Calculated properties

compound  space group  case  theory  result
BaCu<sub>2</sub>Se<sub>2</sub>  I4/mmm, tetragonal  -  DFT (r2SCAN)  elastic constant C<sub>11</sub> 118 GPa; elastic constant C<sub>12</sub> 21.8 GPa; elastic constant C<sub>13</sub> 43.4 GPa; elastic constant C<sub>33</sub> 101 GPa; elastic constant C<sub>44</sub> 15.2 GPa; elastic constant C<sub>66</sub> 16.2 GPa
CrCo2ZnC  P4/mmm  -  DFT (r2SCAN)  imaginary dielectric function ε<sub>2</sub> (interband only) at 0.5 eV 20; imaginary dielectric function ε<sub>2</sub> (interband only) at 0.75 eV 14; imaginary dielectric function ε<sub>2</sub> (interband only) at 1 eV 22; imaginary dielectric function ε<sub>2</sub> (interband only) at 1.25 eV 22; imaginary dielectric function ε<sub>2</sub> (interband only) at 1.5 eV 27; imaginary dielectric function ε<sub>2</sub> (interband only) at 2 eV 22
Fr<sub>2</sub>EuBr<sub>4</sub>  I4/mmm, tetragonal  -  r2SCAN+rVV10 shifted to the HSE06 gap  ordinary-ray index of refraction at a wavelength of 589 nm 1.70; RI at 589 nm (along c) 1.69
La2CrTaN5  P21  -  hybrid DFT (HSE06)  calculated E<sub>g</sub> (direct) 1.16 eV
ScVAl  Imma, orthorhombic  -  DFT (r2SCAN)  heat of formation -0.34 eV/atom
SrMgCu2Zn2  P-3m1  -  DFT (r2SCAN)  electronic density of states at the Fermi level N(E<sub>F</sub>) 0.41 per eV per atom
SrMgAg<sub>2</sub>Al  I-4m2, tetragonal  -  DFT (r2SCAN)  elastic constant C<sub>11</sub> 60.8 GPa; elastic constant C<sub>12</sub> 47.3 GPa; elastic constant C<sub>13</sub> 46.8 GPa; elastic constant C<sub>33</sub> 73.2 GPa; elastic constant C<sub>44</sub> 23.9 GPa; elastic constant C<sub>66</sub> 16.0 GPa
BaGa2Al4  Cmmm  -  DFT (r2SCAN)  mean net atomic charge of Ba from Bader analysis 1.19 e; mean net atomic charge of Ga from Bader analysis -1.33 e; mean net atomic charge of Al from Bader analysis 0.37 e
TlAsCl4  P21/c  -  r2SCAN+rVV10  mean net atomic charge of Tl from Bader analysis 0.76 e; mean net atomic charge of As from Bader analysis 1.37 e; mean net atomic charge of Cl from Bader analysis -0.53 e
Au3(AsF6)2F6  P21/c  -  r2SCAN+rVV10  EFG V<sub>zz</sub> (As) 9.00 ×10²¹ V/m²; asymmetry parameter η of the As EFG tensor 0.21; As quadrupolar coupling magnitude 67.7 MHz; highest zero-field quadrupole resonance frequency of the As nuclei 34.1 MHz
Ca<sub>2</sub>PaH<sub>8</sub>  Immm, orthorhombic  -  hybrid DFT (HSE06)  calculated E<sub>g</sub> (direct) 1.08 eV
Ta<sub>2</sub>VB<sub>2</sub>  P4/mbm, tetragonal  -  DFT (r2SCAN)  elastic constant C<sub>11</sub> 555 GPa; elastic constant C<sub>12</sub> 129 GPa; elastic constant C<sub>13</sub> 154 GPa; elastic constant C<sub>33</sub> 514 GPa; elastic constant C<sub>44</sub> 237 GPa; elastic constant C<sub>66</sub> 185 GPa
Sr<sub>6</sub>CuSb<sub>2</sub>  P-62m, hexagonal  -  r2SCAN+rVV10  elastic constant C<sub>11</sub> 52.4 GPa; elastic constant C<sub>12</sub> 19.0 GPa; elastic constant C<sub>13</sub> 17.2 GPa; elastic constant C<sub>33</sub> 47.7 GPa; elastic constant C<sub>44</sub> 20.8 GPa
Sr2RuTaO6  C2/m  99Ru Mössbauer spectrum  DFT (r2SCAN)  Ru IS vs. Ru metal -0.56 mm/s; quadrupolar coupling constant at the Ru nucleus -0.68 mm/s; EFG V<sub>zz</sub> (Ru) -8.78 ×10²¹ V/m²; asymmetry parameter η of the Ru EFG tensor 0.40
Y<sub>5</sub>Mg<sub>4</sub>Al  P4/mmm, tetragonal  -  DFT (r2SCAN)  heat of formation -0.19 eV/atom
Tl<sub>3</sub>SbBr<sub>6</sub>  P2<sub>1</sub>/c, monoclinic  -  r2SCAN+rVV10  number of electrons in occupied 4p states per Br atom 5.3; occupied Br 4p band center relative to the valence band maximum -2.46 eV
Nb<sub>5</sub>Te  Cmmm, orthorhombic  -  DFT (r2SCAN)  number of electrons in occupied 4d states per Nb atom 4.3; occupied Nb 4d band center relative to the Fermi level -1.94 eV; number of electrons in occupied 5s states per Te atom 1.5; occupied Te 5s band center relative to the Fermi level -13.44 eV; number of electrons in occupied 5p states per Te atom 4.0; occupied Te 5p band center relative to the Fermi level -5.50 eV
Y<sub>5</sub>PdSb<sub>2</sub>  Pnma, orthorhombic  -  r2SCAN+rVV10  N_4d(E<sub>F</sub>) of Y in states/(eV·Y atom) 0.69; N_4d(E<sub>F</sub>) of Pd in states/(eV·Pd atom) 0.11; N_5s(E<sub>F</sub>) of Sb in states/(eV·Sb atom) 0.008; N_5p(E<sub>F</sub>) of Sb in states/(eV·Sb atom) 0.077
La<sub>3</sub>RhSi<sub>2</sub>  Pnma, orthorhombic  -  DFT (r2SCAN)  shear modulus G 25.5 GPa; Young's modulus 67.0 GPa; Poisson coefficient 0.31; density 6.09 g/cm3; K 58.4 GPa; elastic anisotropy (universal index) 0.99
C<sub>9</sub>H<sub>4</sub>Cl<sub>3</sub>IO  P-1, triclinic  -  r2SCAN+rVV10  EFG V<sub>zz</sub> (O) 17.7 ×10²¹ V/m²; asymmetry parameter η of the O EFG tensor 0.72; O quadrupolar coupling magnitude 10.9 MHz; highest zero-field quadrupole resonance frequency of the O nuclei 3.03 MHz; EFG V<sub>zz</sub> (I) 132 ×10²¹ V/m²; asymmetry parameter η of the I EFG tensor 0.04
FeCu<sub>2</sub>Al<sub>3</sub>  Cmmm, orthorhombic  -  DFT (r2SCAN)  V/N 12.6 Å^3/atom
BaPtSb<sub>2</sub>  Cmcm, orthorhombic  -  r2SCAN+rVV10  R(450 nm) 43 %; R(550 nm) 45 %; R(633 nm) 47 %; R(650 nm) 47 %
K<sub>2</sub>Mg<sub>3</sub>SiP<sub>4</sub>  C222, orthorhombic  -  r2SCAN shifted to the HSE06 gap  index of refraction along a at a wavelength of 589 nm 2.73; refractive index for 589 nm light polarised parallel to the b-axis 2.56; RI at 589 nm (along c) 2.73
SrNi<sub>2</sub>GeAs  I4mm, tetragonal  -  DFT (r2SCAN)  shear modulus G 38.8 GPa; Young's modulus 99.1 GPa; Poisson coefficient 0.28; density 6.61 g/cm3; K 69.5 GPa; elastic anisotropy (universal index) 0.80